Relaxed structures from a DFT study of a Ga vacancy near the interface of SiO2 on GaN(1-100)

They can include metastable forms and reference structures, such as a clean host or a free molecule. Learned potentials proposed many of the starting structures, and made any amorphous part.

A periodic cell (Ga159H8N160O140Si70, charge +2, net moment 1 μB), relaxed in HSE06:
537
Lattice="12.7344 10.3688 0 -12.7344 10.3688 0 -0.7418 0.9081 25.2844" pbc="T T T"
N -1.844 4.89 0.38
N -1.818 15.32 0.4
Ga 1.658 13.269 0.51
Ga -1.826 2.785 0.583
N 4.59 4.814 0.63
Ga 1.423 7.996 0.574
N -1.935 9.691 0.609
N 10.851 9.94 0.643
N 1.451 10.012 0.57
N -11.265 10.077 0.595
N 1.398 15.133 0.636
N 4.544 15.187 0.643
Ga -1.817 18.32 0.616
Ga 1.373 18.452 0.587
Ga 1.428 2.797 0.695
N -5.045 4.61 0.704
N 1.417 4.749 0.675
Ga 7.748 8.023 0.685
N -4.98 14.901 0.676
Ga -5.081 7.924 0.83
Ga -8.211 8.049 0.825
Ga 4.576 8.032 0.799
N -8.105 9.997 0.83
N 4.614 9.998 0.824
Ga -4.974 12.984 0.793
Ga -8.112 13.231 0.793
Ga 4.643 13.24 0.817
N -5.057 9.88 0.939
N 7.698 10.003 0.906
Ga 7.729 13.058 0.955
Ga -1.838 7.801 1.105
Ga -0.24 10.45 1.435
Ga -0.309 15.816 1.417
Ga -0.221 0.264 1.489
Ga -0.203 5.375 1.515
Ga -3.333 15.72 1.483
N -0.227 2.24 1.562
Ga -3.448 5.314 1.605
Ga 6.214 5.392 1.628
Ga 3.002 5.462 1.599
N -0.125 7.329 1.645
Ga 2.958 15.88 1.611
N -3.41 17.706 1.617
N -0.182 17.783 1.566
Ga -6.606 5.399 1.683
N 6.17 7.346 1.676
N 2.922 7.412 1.661
Ga -3.416 10.494 1.696
Ga -9.743 10.648 1.692
Ga 2.984 10.625 1.685
Ga 9.354 10.598 1.719
N -9.724 12.599 1.675
N 2.978 12.586 1.675
N 9.415 12.572 1.72
N 2.889 17.805 1.679
N -3.485 7.247 1.79
N -6.654 7.328 1.769
Ga -6.592 10.612 1.85
Ga 6.148 10.619 1.839
O -3.498 12.368 1.836
N -6.562 12.543 1.784
N 6.113 12.564 1.853
N -0.223 9.955 3.341
N -0.227 15.145 3.318
Ga -0.223 2.812 3.43
N -0.232 4.779 3.371
N 2.978 4.805 3.432
Ga 9.343 7.979 3.442
N -3.385 15.115 3.378
N 2.96 15.176 3.429
Ga -0.212 18.392 3.399
N -0.207 20.362 3.365
Ga -3.367 2.803 3.546
Ga 2.982 2.847 3.501
N -3.396 4.753 3.456
Ga -9.812 8.032 3.513
Ga -0.17 7.976 3.505
Ga 2.955 8.01 3.501
Ga 6.167 7.98 3.516
N -3.384 9.91 3.521
N 9.349 9.945 3.518
N -9.767 9.985 3.499
N 2.955 9.973 3.484
Ga -3.399 13.188 3.527
Ga 2.965 13.23 3.505
N -6.571 15.153 3.472
N 6.138 15.15 3.514
Ga -6.617 7.989 3.586
Ga -3.435 7.958 3.603
N -6.589 9.936 3.621
N 6.142 9.935 3.606
Ga -6.562 13.206 3.569
Ga 6.143 13.205 3.632
Ga -0.225 13.25 3.56
Ga -1.811 15.794 4.322
Ga 1.349 15.813 4.339
N -1.771 2.178 4.417
N 1.367 2.208 4.372
Ga -4.987 5.401 4.427
Ga -1.794 5.399 4.377
Ga 1.37 5.409 4.359
Ga 4.565 5.428 4.395
N -1.774 7.359 4.413
N 1.382 7.368 4.434
N 4.545 7.377 4.414
N 7.769 7.357 4.412
Ga -11.383 10.619 4.373
Ga -1.784 10.57 4.38
Ga 1.353 10.602 4.364
Ga 10.962 10.589 4.384
N -1.789 12.529 4.37
N -8.176 12.568 4.435
N 1.355 12.559 4.369
Ga -4.958 15.781 4.371
Ga 4.533 15.806 4.421
N -1.783 17.737 4.365
N 1.335 17.753 4.408
N -5.017 7.346 4.484
N -8.232 7.378 4.454
Ga -8.199 10.615 4.468
Ga -4.975 10.591 4.466
Ga 4.538 10.601 4.458
Ga 7.766 10.583 4.457
N -4.964 12.543 4.456
N 7.767 12.544 4.455
N 4.517 12.559 4.453
Ga 1.365 2.827 6.223
N -1.799 4.779 6.215
N 1.365 4.785 6.197
N 4.563 4.79 6.229
N -11.369 9.973 6.208
N -1.785 9.957 6.214
N 1.359 9.968 6.196
N 10.949 9.956 6.216
Ga -1.811 13.199 6.246
Ga 1.366 13.205 6.243
N -4.972 15.149 6.215
N -1.801 15.147 6.172
N 1.357 15.154 6.178
N 4.548 15.153 6.244
Ga -1.784 18.371 6.222
Ga -1.795 2.82 6.251
N -4.981 4.772 6.253
Ga -8.209 8.015 6.294
Ga -5 8.003 6.313
Ga -1.777 8 6.272
Ga 1.382 8.009 6.276
Ga 4.551 8.006 6.266
Ga 7.759 7.999 6.254
N -8.193 9.965 6.277
N -4.979 9.953 6.28
N 4.538 9.958 6.265
N 7.755 9.951 6.272
Ga -8.176 13.206 6.264
Ga -4.98 13.199 6.277
Ga 4.547 13.201 6.28
Ga 7.763 13.186 6.287
Ga 1.358 18.387 6.253
Ga 2.958 5.424 7.142
N -9.779 12.562 7.137
N -0.224 12.555 7.137
N 2.944 12.554 7.143
Ga -6.567 15.791 7.148
Ga -3.382 15.786 7.146
Ga -0.225 15.794 7.14
Ga 2.942 15.799 7.145
N -3.369 17.735 7.146
N -0.213 2.187 7.154
Ga -3.383 5.411 7.172
Ga -0.214 5.417 7.161
N -6.609 7.369 7.19
N -3.373 7.366 7.168
N -0.193 7.373 7.21
N 2.96 7.378 7.203
N 6.149 7.371 7.16
Ga -9.792 10.607 7.168
Ga -6.591 10.604 7.172
Ga -3.377 10.598 7.164
Ga -0.209 10.598 7.159
Ga 2.946 10.599 7.162
Ga 6.147 10.595 7.162
Ga 9.361 10.594 7.158
N -6.575 12.56 7.163
N -3.383 12.554 7.171
N 6.153 12.554 7.161
N 9.355 12.552 7.184
Ga 6.152 15.787 7.17
N -0.21 17.742 7.194
N 2.933 17.749 7.208
Ga -0.21 20.967 7.158
Ga -0.224 2.829 8.986
N -3.384 4.778 9.004
N -0.221 4.788 8.993
N 2.954 4.79 8.968
Ga -6.604 8.012 9.028
Ga -3.366 8.01 9.005
Ga 6.143 8.009 9.005
N -9.782 9.967 8.989
N -6.593 9.962 8.986
N -3.383 9.966 8.986
N -0.207 9.96 8.982
N 2.951 9.964 8.983
N 6.141 9.959 8.978
N 9.352 9.965 8.983
Ga -9.774 13.201 8.969
Ga -6.573 13.207 8.996
Ga -3.396 13.2 9.022
Ga -0.229 13.201 8.98
Ga 2.958 13.2 8.975
Ga 6.161 13.201 8.998
Ga 9.341 13.195 9.029
N -3.382 15.148 8.983
N -6.564 15.159 8.984
N -0.225 15.156 8.975
N 2.948 15.156 8.967
N 6.162 15.154 8.998
Ga -3.364 18.379 8.984
N -0.207 20.329 8.984
Ga -0.177 8.011 9.071
Ga 2.959 8.018 9.065
Ga -0.186 18.381 9.055
Ga 2.945 18.391 9.068
N -1.801 2.196 9.939
N 1.368 2.175 9.858
Ga -4.972 5.4 9.942
Ga 1.372 5.449 9.914
Ga 4.558 5.436 9.875
N -4.975 7.354 9.864
N 7.765 7.354 9.853
Ga -11.36 10.578 9.936
Ga -8.189 10.592 9.913
Ga -5 10.621 9.877
Ga -1.791 10.605 9.908
Ga 1.377 10.576 9.935
Ga 4.548 10.587 9.906
Ga 7.735 10.618 9.87
Ga 10.944 10.604 9.908
N 1.363 12.542 9.851
N 4.561 12.548 9.863
N -8.171 12.552 9.865
N -4.996 12.578 9.946
N -1.804 12.565 9.928
N 7.736 12.575 9.947
Ga -4.966 15.771 9.933
Ga -1.807 15.779 9.944
Ga 1.364 15.821 9.906
Ga 4.549 15.804 9.882
N -1.785 17.732 9.943
Ga -1.805 5.407 9.957
N -8.197 7.386 9.986
N -1.781 7.362 9.952
N 4.552 7.387 9.977
N 1.403 7.396 10.078
N 1.39 17.764 10.075
Ga 1.371 2.87 11.64
Ga 7.774 8.034 11.64
Ga 1.375 13.237 11.634
N 1.36 4.833 11.719
N 4.558 4.803 11.673
Ga -4.965 8.034 11.65
N -8.205 9.958 11.727
N -5.015 9.979 11.67
N -1.788 9.951 11.716
N 4.531 9.956 11.721
N 7.72 9.977 11.664
N 10.948 9.952 11.717
Ga -8.185 13.215 11.667
Ga 4.552 13.21 11.668
N 1.36 15.198 11.709
N 4.555 15.166 11.678
Ga -1.795 2.845 11.781
N -4.954 4.772 11.794
N -1.829 4.794 11.803
Ga -1.776 8.003 11.777
Ga 4.577 8.022 11.847
N -11.351 9.93 11.752
N 1.383 9.929 11.752
Ga -5.023 13.202 11.816
Ga -1.796 13.217 11.771
Ga 7.711 13.199 11.815
N -4.945 15.144 11.792
N -1.828 15.163 11.789
Ga -1.776 18.374 11.769
Ga -8.165 8.023 11.853
Ga 1.414 8.011 12.021
Ga 1.408 18.381 12.017
N -9.79 12.598 12.514
N 2.948 12.589 12.51
N -0.168 2.143 12.614
N -6.487 7.333 12.609
N 6.252 7.332 12.602
N -3.415 7.422 12.643
Ga -3.41 10.58 12.589
Ga 9.324 10.579 12.585
N -3.397 12.513 12.631
N -0.168 12.515 12.598
N 9.335 12.512 12.635
Ga -6.588 15.747 12.644
N -3.412 17.796 12.639
Ga 2.985 5.412 12.66
Ga -6.603 10.547 12.665
Ga -0.205 10.548 12.683
Ga 6.134 10.544 12.66
Ga -9.779 10.617 12.715
Ga 2.959 10.61 12.712
N -6.645 12.51 12.722
N 6.091 12.506 12.722
Ga -0.215 15.739 12.74
Ga 6.141 15.745 12.652
Ga 2.98 15.774 12.659
Ga -0.203 20.913 12.689
Ga -3.398 5.442 12.802
Ga -0.216 5.366 12.755
Ga -3.387 15.818 12.802
N -0.242 7.324 12.904
N -0.244 17.691 12.9
N 3.104 7.373 13.103
N 3.098 17.735 13.099
H -3.361 12.781 13.615
H 9.361 12.779 13.619
Si 0.033 2.754 14.249
O -0.199 4.332 14.249
O 2.873 4.447 14.155
Si 6.378 7.965 14.248
O -6.633 9.538 14.183
O 6.098 9.534 14.177
O -3.569 9.771 14.181
O 9.156 9.775 14.178
H -9.864 10.282 14.194
H 2.882 10.264 14.191
Si 0.035 13.133 14.228
Si -9.85 13.231 14.158
Si 2.89 13.217 14.157
O -0.168 14.713 14.234
O -6.766 14.781 14.167
O 2.877 14.801 14.152
O 5.969 14.776 14.174
Si -3.515 18.552 14.248
Si -6.359 7.969 14.254
Si -3.516 8.179 14.251
O -0.239 9.623 14.255
Si -6.994 13.213 14.325
Si 5.752 13.206 14.328
O -0.218 19.981 14.257
Si -0.586 8.085 14.505
Si -0.582 18.447 14.508
O -3.298 5.052 14.577
O -3.221 15.46 14.581
O 1.504 2.297 14.779
O 1.499 12.648 14.759
O -8.473 12.716 14.807
O 4.27 12.707 14.809
O -7.526 7.089 14.942
O 5.214 7.082 14.936
Si 3.643 7.498 14.889
O -4.903 7.603 14.885
O 7.833 7.601 14.879
O -2.126 7.753 14.93
Si 3.634 17.862 14.878
O -2.126 18.137 14.93
O -1.12 12.339 15.03
O -1.073 1.916 15.071
O 6.68 12.555 15.443
O -6.097 12.557 15.459
O 0.175 7.413 15.748
O -9.055 8.931 15.665
O 3.713 8.928 15.695
O 2.852 6.471 15.843
O 2.855 16.828 15.834
O 0.167 17.758 15.751
Si -3.389 4.735 16.146
Si -3.362 15.155 16.152
O -4.835 14.582 16.437
O -4.861 4.209 16.529
Si -1.377 2.322 16.601
O -2.388 3.542 16.554
Si -1.362 12.738 16.573
O -2.332 13.996 16.613
Si 7.25 13.139 16.832
Si -5.453 13.161 16.802
O -4.435 11.969 17.092
O -3.069 5.888 17.229
O 8.245 11.951 17.201
O 0.07 13.133 17.189
O 0.007 2.783 17.278
Si -8.847 9.193 17.267
Si 3.92 9.178 17.3
O -3.161 16.315 17.259
Si 0.12 7.624 17.363
O -1.93 11.489 17.422
Si 0.112 17.963 17.369
Si 2.784 6.436 17.472
O 10.767 11.46 17.456
Si 2.801 16.808 17.463
O 0.464 9.187 17.573
O -9.945 10.324 17.641
O 0.417 19.536 17.576
O 2.841 10.329 17.671
O 1.241 6.601 17.929
O 1.261 16.962 17.925
O -9.107 7.742 17.952
O 3.612 7.733 17.976
O 5.305 9.622 18.036
O -7.454 9.661 17.975
O 3.43 5.122 18.144
O -6.364 13.426 18.091
O 6.239 13.373 18.054
O 3.467 15.508 18.147
O -1.249 7.381 18.161
Si -3.362 11.545 18.169
O -1.236 17.67 18.179
Si 9.364 11.568 18.254
Si -11.295 10.011 18.479
Si 1.477 10.03 18.485
Si -2.608 6.622 18.574
Si -2.622 16.98 18.624
O -3.745 10.117 18.729
Si 0.468 12.919 18.734
Si 0.441 2.536 18.811
O 9.002 10.168 18.886
O -3.825 7.585 19.013
O -11.95 11.352 19.047
O 0.816 11.378 19.026
O 1.706 13.839 19.035
O 1.695 3.447 19.093
O -3.755 18 19.146
Si 3.135 4.043 19.321
O -3.315 12.679 19.329
Si 3.118 14.464 19.339
O 9.453 12.762 19.355
O -8.531 13.218 19.367
Si -6.951 12.973 19.512
Si 5.765 12.98 19.534
O 4.192 13.288 19.516
Si -7.103 9.901 19.562
Si 5.642 9.883 19.625
Si -4.198 8.963 19.731
O 1.855 9.081 19.718
O -0.747 13.412 19.661
O 1.859 19.409 19.68
O -0.727 3.023 19.798
O -6.641 11.426 19.783
O 6.036 11.432 19.84
O -2.295 5.774 19.945
Si 8.567 8.996 19.879
O -2.325 16.039 19.93
O -5.795 9.024 20.013
O 6.952 9.035 20.094
Si -2.077 12.859 20.355
Si -2.104 2.536 20.46
O -8.412 9.659 20.502
O 4.328 9.601 20.561
O 6.516 13.815 20.715
O 3.148 4.7 20.789
Si 2.946 8.79 20.849
Si -9.791 8.852 20.839
O -1.714 11.346 20.804
O -6.321 13.776 20.776
O 3.009 15.173 20.778
O 3.366 7.253 20.912
O 10.877 11.412 20.989
O 3.409 17.704 20.985
O -3.253 9.148 21.067
O -4.564 5.452 21.189
O 9.436 9.198 21.246
O -4.549 15.681 21.214
Si -2.957 5.254 21.326
O 5.511 5.806 21.285
Si -2.935 15.516 21.341
O 5.441 16.133 21.267
O -2.565 3.691 21.51
Si 3.905 5.891 21.525
O -2.534 13.933 21.469
Si 6.721 15.178 21.541
Si 3.845 16.291 21.544
Si -1.942 9.965 21.567
Si -6.017 15.131 21.587
O -0.638 8.995 21.669
O -0.667 19.463 21.757
Si -2.011 20.39 21.799
O -10.655 9.226 22.143
O 2.073 9.089 22.184
O -2.407 6.06 22.711
Si 0.575 9.263 22.745
O -2.366 16.237 22.704
Si 0.593 19.725 22.771
O 3.485 5.789 23.101
O -2.21 10.492 23.085
O 0.308 10.847 23.09
O -12.386 10.94 23.111
O 3.402 16.157 23.116
O -6.015 14.981 23.222
O 6.763 15.032 23.166
O 10.567 10.557 23.309
O 8.213 11.094 23.835
O 2.622 11.236 23.844
O -4.556 6.676 23.943
O -4.629 10.42 23.864
O -7.278 11.008 23.903
O 5.417 11.077 23.89
O -10.074 11.327 23.859
O -4.476 17.009 23.918
Si -2.976 6.646 24.107
O -7.167 6.752 24.104
O 0.386 8.419 24.124
Si -2.852 16.956 24.106
O 0.553 18.852 24.132
O 5.642 6.79 24.158
Si 1.092 11.62 24.23
N -2.809 13.77 24.194
Si -5.802 16.211 24.247
O -2.379 18.479 24.248
Si -5.879 5.834 24.255
Si -3.124 10.038 24.255
Si 9.741 11.471 24.293
Si -11.613 11.706 24.261
O 0.761 13.19 24.328
O -2.688 2.68 24.365
O 0.818 2.901 24.364
Si 4.05 6.597 24.365
H 6.989 8.773 24.449
Si 3.985 16.969 24.371
O 3.461 8.067 24.532
O -2.761 8.334 24.459
Si 6.85 11.547 24.549
Si -8.657 11.658 24.511
Si 4.023 11.66 24.503
O -9.275 8.085 24.55
H -5.838 8.511 24.636
Si -5.813 11.311 24.551
O -5.399 12.842 24.629
N -2.049 13.113 24.61
O -8.49 13.244 24.558
O 4.004 13.255 24.553
O 6.874 13.121 24.678
H 0.697 5.978 24.99
H 0.654 16.423 24.969
